Calculations on In6Al2Sb5As3 (space group Cm) with PET-OMat-S (machine-learned potential) yield a softest optical mode frequency at q = 0 (negative if unstable) of 30.89 1/cm.

With r2SCAN, we obtain for Pb2Hg4Se3S3 (space group P1) a calculated band gap of 1.36 eV.

With HSE06, we obtain for Au2CrO2 (space group P-3m1) a net spin moment of 0.59 μB per atom.

With SevenNet-0 (machine-learned potential), we obtain for PbSe2 (space group Pa-3) (+2.4% equibiaxial strain in (111)) a volume per atom of 32.6 Å³/atom.